Computed values

1. Pd2Au4In3 [#15]: PET-OMat-S (machine-learned potential) ΔEf -0.3 eV/atom
2. FrAuSe [Cmcm]: LAK (remark: doubtful: it includes the strain energy of another functional's geometry) ΔEf -0.9 eV/atom
3. TiTa2Ge3Si3 [#5]: r2SCAN+rVV10 (remark: doubtful: it includes the strain energy of another functional's geometry) ΔEf -0.4 eV/atom
4. Ag4Al5 [#2]: PET-MAD-S 1.6 (machine-learned potential) ΔEf 0.0 eV/atom
5. PtAgBi2 [#164]: r2SCAN ΔEf -0.1 eV/atom
6. VSnPtS6 [#8], nanosheet, 1L: rVV10 ΔEf -0.5 eV/atom
7. CaInO2Cl [#12]: LDA (remark: doubtful: it includes the strain energy of another functional's geometry) ΔEf -2.3 eV/atom
8. Cu4PdO8 [F-43m]: PBEsol ΔEf -0.2 eV/atom
9. V3C2 [#127]: HSE06 ΔEf -0.5 eV/atom
10. Ba2SrMg [#123]: HSE06 (remark: doubtful: it includes the strain energy of another functional's geometry) ΔEf 0.0 eV/atom
11. Mg4Mo3WN8 [Imm2]: SevenNet-0 (machine-learned potential) ΔEf -0.8 eV/atom
12. BaCdOPo [#186]: r2SCAN+D4 (remark: doubtful: it includes the strain energy of another functional's geometry) ΔEf -1.6 eV/atom
13. Sr2LaMg3Pd6Hg3 [#22]: mBEEF (remark: doubtful: it includes the strain energy of another functional's geometry) ΔEf -0.7 eV/atom
14. Nb3Te5Se [Cm]: rVV10 ΔEf -0.4 eV/atom
15. Ta2PtPd4 [#12]: LDA (remark: doubtful: it includes the strain energy of another functional's geometry) ΔEf -0.5 eV/atom
16. Ba2Zn2Al [#12]: PBEsol ΔEf -0.2 eV/atom